At the hybrid DFT (HSE06) level, substitutional Sn on the In site (site 1 of 2) in YZnIn6 in P4/mmm, #123 (1 in 24) (remark: doubtful: it includes the strain energy of another functional's geometry) shows a substitutional energy of 0.02 eV.

According to hybrid DFT (HSE06), substitutional Li on the Ga site (8-fold site) in CaRhGa3 in I4mm, #107 (1 in 15) has a substitutional energy of 0.59 eV.